Crystal	System	Method	Remark	Bader charge of the attacked Sc [e]	Bader charge of the leaving O [e]
Sc$_2$O$_3$ glass	reaction Sc-O + HF → Sc-F + H-O of one molecule with one Sc-O bond, at one 2.03 Å bond picked as typical, with the attacked Sc bonded to 6 O, and the leaving O to 4 Sc at angles of 92°, 98° and 119° to the bond, before the molecule comes	r2SCAN+rVV10	a learned potential made the glass	2.07	-1.37